crystal & case & theory & remark & result \\
\hline
H/Ge(111) (1 ML, on-top sites) & ordered monolayer of the alkyne C8H6 (Ge-H* + R-C≡CH → Ge-CH=CHR*, R = phenyl) & optB88-vdW on rev-vdW-DF2 geometries & not checked against measurements; a small difference, which magnifies errors & differential reaction energy per molecule from 3.61 to 4.81 molecules/nm² (negative = favorable) -2.4 eV \\
(111) face of bare iridium & ordered monolayer of the phosphonic acid C11H25O3P (R-PO(OH)2 → RPO3H* + ½ H2, R = undecyl) & rev-vdW-DF2 & not checked against measurements; a thicker slab probably binds a little more strongly; a small difference, which magnifies errors & differential reaction energy per molecule from 3.93 to 4.49 molecules/nm² (negative = favorable) -2.1 eV; differential reaction energy per molecule from 4.49 to 5.24 molecules/nm² (negative = favorable) -1.4 eV \\
clean AlN(10-10) & ordered monolayer of the phosphonic acid C4H11O3P (R-PO(OH)2 → RPO3H* + H*, R = butyl, H* on a surface anion) & rev-vdW-DF2 & not checked against measurements; a small difference, which magnifies errors; at one density or more, protons moved, so the layer isn't quite the equation's product; at one density or more, the molecules pull a cation off the surface, and may etch it & differential reaction energy per molecule from 3.24 to 4.32 molecules/nm² (negative = favorable) -3.1 eV \\
bare Ti(0001) & ordered monolayer of the phosphonic acid C12H27O3P (R-PO(OH)2 → RPO3H* + ½ H2, R = dodecyl) & BEEF-vdW on rev-vdW-DF2 geometries & not checked against measurements; r2SCAN+rVV10's magnetism here may be an artefact; a small difference, which magnifies errors; at one density or more, without spin, though the layer may be magnetic; at one density or more, a packing that reacted further is lower, so the layer may not last & differential reaction energy per molecule from 3.85 to 4.49 molecules/nm² (negative = favorable) -4.4 eV \\
clean (001) surface of monoclinic WO3 & ordered monolayer of the carboxylic acid C12H25NO2 (R-COOH → RCOO* + H*, R = 11-aminoundecyl, H* on a surface anion) & rev-vdW-DF2 & not checked against measurements; a small difference, which magnifies errors; at one density or more, protons moved, so the layer isn't quite the equation's product & differential reaction energy per molecule from 1.84 to 3.69 molecules/nm² (negative = favorable) -2.3 eV \\
H-passivated diamond(111) surface, with every outermost C atom capped by one H & ordered monolayer of the alkene C20H40 (C-H* + R-CH=CH2 → C-CH2CH2R*, R = octadecyl) & BEEF-vdW on rev-vdW-DF2 geometries & not checked against measurements; a small difference, which magnifies errors & differential reaction energy per molecule from 3.65 to 4.56 molecules/nm² (negative = favorable) -0.3 eV; differential reaction energy per molecule from 4.56 to 5.21 molecules/nm² (negative = favorable) -2.0 eV \\
(111) face of bare nickel & ordered monolayer of the carboxylic acid C5H10O2 (R-COOH → RCOO* + ½ H2, R = butyl) & rev-vdW-DF2 & not checked against measurements; a small difference, which magnifies errors & differential reaction energy per molecule from 3.85 to 4.81 molecules/nm² (negative = favorable) -1.2 eV; differential reaction energy per molecule from 4.81 to 5.50 molecules/nm² (negative = favorable) -0.5 eV \\
bare W(110) & ordered monolayer of the phosphonic acid C11H26NO3P (R-PO(OH)2 → RPO3H* + ½ H2, R = 11-aminoundecyl) & optB88-vdW on rev-vdW-DF2 geometries & not checked against measurements; a small difference, which magnifies errors & differential reaction energy per molecule from 3.54 to 4.04 molecules/nm² (negative = favorable) -3.9 eV; differential reaction energy per molecule from 4.04 to 4.72 molecules/nm² (negative = favorable) -5.6 eV \\
(111) face of bare silver & ordered monolayer of the alkyne C6H10 (R-C≡CH → RCC* + ½ H2, R = butyl) & optB88-vdW on rev-vdW-DF2 geometries & not checked against measurements; a small difference, which magnifies errors & differential reaction energy per molecule from 3.97 to 4.63 molecules/nm² (negative = favorable) -0.3 eV; differential reaction energy per molecule from 4.63 to 5.56 molecules/nm² (negative = favorable) -0.4 eV \\
(111) face of bare platinum & ordered monolayer of the alcohol C4H10O (R-OH → RO* + ½ H2, R = butyl) & r2SCAN+rVV10 on rev-vdW-DF2 geometries & not checked against measurements; a small difference, which magnifies errors & differential reaction energy per molecule from 3.75 to 4.28 molecules/nm² (negative = favorable) 0.5 eV; differential reaction energy per molecule from 4.28 to 5.00 molecules/nm² (negative = favorable) -0.1 eV \\
bare tetragonal SrTiO3(001), TiO2-ended & ordered monolayer of the alcohol C18H38O (R-OH → RO* + H*, R = octadecyl, H* on a surface anion) & rev-vdW-DF2 & not checked against measurements; a small difference, which magnifies errors; at one density or more, protons moved, so the layer isn't quite the equation's product & differential reaction energy per molecule from 3.30 to 4.95 molecules/nm² (negative = favorable) -2.6 eV \\
bare MgO(100) & ordered monolayer of the sulfonic acid C6H6O3S (R-SO3H → RSO3* + H*, R = phenyl, H* on a surface anion) & BEEF-vdW on rev-vdW-DF2 geometries & not checked against measurements; a small difference, which magnifies errors & differential reaction energy per molecule from 3.25 to 3.79 molecules/nm² (negative = favorable) -2.4 eV; differential reaction energy per molecule from 3.79 to 4.55 molecules/nm² (negative = favorable) 0.5 eV \\